Simulation summary

LuPTeZn (space group #166)
functional: vdW-DF-C09
electronic DOS in a window of about ±0.2 eV centered on the Fermi energy: 0.084 states/eV per atom

barium platinum nickel sulfide (Ba2PtNiS6) (space group #225)
functional: TM
electronic DOS in a window of about ±0.2 eV centered on the Fermi energy: 1.057 states/eV per atom

Ti-V compound TiV5 (space group #65)
functional: r2SCAN meta-GGA
electronic DOS in a window of about ±0.2 eV centered on the Fermi energy: 1.618 states/eV per atom
G_VRH: 34.03 GPa
E_VRH: 95.79 GPa
Hill-averaged Poisson ratio: 0.407
longitudinal acoustic velocity (polycrystalline average): 6.009 km s⁻¹
polycrystalline transverse sound velocity: 2.375 km s⁻¹

vanadium platinum germanide (VPt4Ge3) (space group #139), fixed VRu4Ge3 cell
functional: SCAN
electronic DOS in a window of about ±0.2 eV centered on the Fermi energy: 0.395 states/eV per atom
spin polarization near EF: 24.98 %
maximum spin magnetic moment on a single atom: 1.857 μ_B

Dy-Cu-Sn compound DyCu2Sn2 (space group #139)
functional: BEEF-vdW
remark: doubtful
electronic DOS in a window of about ±0.2 eV centered on the Fermi energy: 1.455 states/eV per atom

La-Co-Ag compound La4CoAg2 (space group #12), at a pressure of 6 GPa
functional: WC
electronic DOS in a window of about ±0.2 eV centered on the Fermi energy: 0.916 states/eV per atom

PtCo2PdNi4 (space group Pmmm), +1% uniaxial strain along [100], other dimensions held
functional: MS-PBEl
remark: doubtful: the cells may be in different spin or electronic states, so their differences needn't come from the stated change
electronic DOS in a window of about ±0.2 eV centered on the Fermi energy: 0.929 states/eV per atom
spin polarization near EF: -69.39 %
maximum spin magnetic moment on a single atom: 2.047 μ_B

titanium molybdenum rhenium sulfide (TiMoReS6) (space group #8)
functional: optB88-vdW
electronic DOS in a window of about ±0.2 eV centered on the Fermi energy: 0.189 states/eV per atom

Ca2Ni6SnC (space group R-3m), +1.2% biaxial strain in the (0001) plane
functional: GGA-PBEsol
remark: doubtful: the average over energy may be far from the value at the Fermi level itself, and can even change the other way
electronic DOS in a window of about ±0.2 eV centered on the Fermi energy: 0.534 states/eV per atom

Hf3Ti2In3 (space group Immm)
functional: HSEsol+SOC
electronic DOS in a window of about ±0.2 eV centered on the Fermi energy: 0.535 states/eV per atom

aluminum gold boride (AlAuB4) (space group #191)
functional: GGA-PBEsol
electronic DOS in a window of about ±0.2 eV centered on the Fermi energy: 0.139 states/eV per atom

C3Ge3Si4 (space group #8)
functional: LAK
electronic DOS in a window of about ±0.2 eV centered on the Fermi energy: 0.075 states/eV per atom

In2Al3N4P (space group I-4m2)
functional: GGA-PBEsol
electronic DOS in a window of about ±0.2 eV centered on the Fermi energy: 0.072 states/eV per atom

Ta-Mo-Co-Al compound TaMoCo4Al2 (space group #123), +1.5% (001) biaxial strain, out-of-plane dimension fixed
functional: MGGAC
electronic DOS in a window of about ±0.2 eV centered on the Fermi energy: 0.302 states/eV per atom
spin polarization near EF: 95.65 %
maximum spin magnetic moment on a single atom: 1.327 μ_B

Fe2BiO (space group I41/amd)
functional: GGA-PBEsol
electronic DOS in a window of about ±0.2 eV centered on the Fermi energy: 1.011 states/eV per atom
maximum spin magnetic moment on a single atom: 2.337 μ_B

Br6HPd (space group #12)
functional: DFT-LDA
electronic DOS in a window of about ±0.2 eV centered on the Fermi energy: 0.792 states/eV per atom